Simulation summary

With GGA-PBEsol, we obtain for tetragonal SrAgSCl (space group P4/nmm, No. 129) a formation energy from the elements of -1.43 eV atom⁻¹.
With HSE06 hybrid DFT, we obtain for monoclinic Zr3Ir6Fe2Co (space group C2/m, No. 12) (remark: doubtful: the cell isn't fully relaxed) a density of states N(E) averaged over approximately EF ± 0.4 eV of 0.287 states/eV per atom, a spin polarization ratio near the Fermi energy of -56.15 % and a highest spin magnetic moment among all atomic sites of 3.587 μB.
With r2SCAN meta-GGA, we obtain for tetragonal BeAg2PbSe4 (space group I-4, No. 82) a formation energy from the elements of -0.37 eV atom⁻¹.
With HSE06+D3(BJ), we obtain for trigonal PtSSe (space group P3m1, No. 156) (at 4 gigapascals) a cell volume per atom of 16.9 Å^3/atom.
Calculations on LuCo2B2 (space group Fddd) with WC yield a density of states N(E) averaged over approximately EF ± 0.2 eV of 0.439 states/eV per atom.
Calculations on trigonal PbB2S3F2 (space group P31m, No. 157) with rVV10 yield a single-crystal elastic constant C44 of 11.44 GPa, a highest Gamma-point phonon wavenumber of the calculated cell of 947.5 cm^-1 and a Poisson's ratio νH in the Hill approximation of 0.245.
Calculations on Ti2WAl5 (space group Pmmm) with GGA-PBEsol (remark: without LO-TO splitting) yield a highest optical phonon frequency at Γ of 367 cm^-1.
With HSE06 hybrid DFT, we obtain for monoclinic KY2NbO6 (space group C2/m, No. 12) a formation energy from the elements of -3.16 eV atom⁻¹.
Calculations on MgZnGa4O8 (space group R3m) with r2SCAN+D3(BJ)-ATM yield a formation energy from the elements of -2.21 eV atom⁻¹.
Calculations on monoclinic LaGaSe2 (space group P21, No. 4) ((001)-plane biaxial strain: +3%) with HSE06 hybrid DFT yield a computed direct gap Eg,dir of 1.370 eV, a strain-induced change in total energy of 16.19 meV/atom and an average in-plane stress (tensile positive) of 3.282 GPa.
With GGA-PBEsol, we obtain for orthorhombic WMnO4 (space group Cmmm, No. 65) a net magnetization of 0.00 Bohr magnetons per atom.
With r2SCAN+D3(BJ)-ATM, we obtain for hexagonal KTlO2 (space group P63/mmc, No. 194) a formation energy from the elements of -1.22 eV atom⁻¹.
Calculations on rhombohedral Li2YO6I (space group R-3, No. 148) (at 4 gigapascals) with r2SCAN meta-GGA (remark: without LO-TO splitting) yield a highest optical phonon frequency at Γ of 783 cm^-1.
Calculations on Zn2Cd4Te5Se (space group Cm) with BLYP yield a mh* (harmonic average over directions) of 0.170 m_0.
With GGA-PBEsol, we obtain for cubic ordered Mg0.5Zn0.5TlF3 (space group Fm-3m, No. 225) (remark: without LO-TO splitting) a highest optical phonon frequency at Γ of 459 cm^-1.
With HSE06 hybrid DFT, we obtain for YHf2Al6 (space group P6/mmm) (remark: without LO-TO splitting) a highest optical phonon frequency at Γ of 433 cm^-1.